DFT results

compound	space group	system	theory	remark	result
t-ZrO2:Y (P42/nmc) with 12.5% Y on the cation sublattice and 3.12% charge-compensating V_O on the O sublattice	-	fully relaxed, single Zr28Y4O62 SQS	DFT (LDA)	-	smallest pseudocubic lattice constant 5.066 Å; second-longest pseudocubic lattice parameter 5.070 Å; longest pseudocubic axis 5.087 Å
the reaction Ru(C2H5)F4* → Ru(C2H4)F4* + H* on Ru(0001)	-	-	harmonic transition-state theory on r2SCAN+rVV10//rev-vdW-DF2	the same calculation in rev-vdW-DF2 missed its lab check on barriers	log10 k_f(200 °C) in s⁻¹ 6.0; log10 k_f(300 °C) in s⁻¹ 7.1; log10 k_f(400 °C) in s⁻¹ 7.9; log10 of the reverse rate coefficient in s⁻¹ per surface site at 300 °C, for unit coverages of the reacting species 3.1
amorphous-phase HfO2	-	reaction Hf-O + CH3OH → Hf-OCH3 + H-O of one molecule with one Hf-O bond, one representative bond of length 2.17 Å between the attacked Hf (bound to 7 O) and the departing O (bound to 4 Hf, at 101°, 106° and 130° to the bond)	PBE0-D3(BJ) on r2SCAN+rVV10 geometries	barely checked against measurements; a learned potential made the glass; other bonds change too; probably about 0.2 eV too low, to judge by coupled cluster on molecules; the search is unsure in glasses with a metal; the attacked bond doesn't fully break; a higher saddle may lie on the way	transition-state energy above the molecule's lowest state beside the bond 1.11 eV
zinc-blende GeSi	No. 216	Au_{Ge} defect, optimal growth conditions for doping, Au at -0.02 eV and Ge at 0 eV on a chemical-potential scale where the pure elements are 0	r2SCAN with HSE06 band edges	not checked against measurements	defect formation energy at the valence band maximum (q = 0) 1.47 eV; defect formation energy at the valence band maximum (q = -1) 2.04 eV; defect formation energy at the valence band maximum (q = -2) 3.03 eV; defect formation energy E^f for a mid-gap Fermi level 1.47 eV
the gas-phase dissociation MgCl(NEt2) → MgCl + NEt2	-	-	B2GP-PLYP-D3(BJ)//ωB97X-D3(BJ)	not checked against measurements	bond strength (BDE, 0 K) 3.01 eV
orthorhombic Hf0.5Zr0.5O2 between TiN(111) electrodes	-	O atom (bonded to 2 Hf at 2.02 to 2.07 Å and 1 Zr at 2.14 Å; 3.5 Å into the orthorhombic Hf0.5Zr0.5O2 from the electrode's outer plane that the polarization points away from) in a stack	LAK ΔSCF on r2SCAN geometries	atoms' shifts narrowly missed their lab check; one small model of the interface; the stack's own moments are left out; the oxide's binding energies are probably too high	O 1s CEBE (zero at E_F, scale calibrated to one measured line) 531.24 eV
tantalum-doped 2H-WSe2 (P63/mmc) at a doping concentration of 2.0×10²¹ cm⁻³ (12.5% of W sites)	-	bulk layered crystal, periodic array of neutral dopants, at the undoped r2SCAN+rVV10 lattice, site symmetry -6m2	r2SCAN+rVV10	not checked against measurements; the moment in the relaxation may come from a coarse k-mesh	total magnetization per dopant atom 0.34 μ_B
solid In(CH2tBu)2(acac) (CH2tBu has SMILES CC(C)(C)[CH2-])	-	molecular crystal, SG P-1, 2 f.u./primitive cell	r2SCAN-D4//rev-vdW-DF2	the same calculation in rev-vdW-DF2 missed its lab check on differences between like compounds; melting and decomposition are ignored; this method overstates metal-organics' vapor pressures, on average over tenfold	log10 vapour pressure (Pa) at 25 °C -0.6; log10 vapour pressure (Pa) at 50 °C 0.9; log10 vapour pressure (Pa) at 100 °C 3.2; log10 vapour pressure (Pa) at 150 °C 5.0; sublimation temperature at 1 Torr vapor pressure 348 K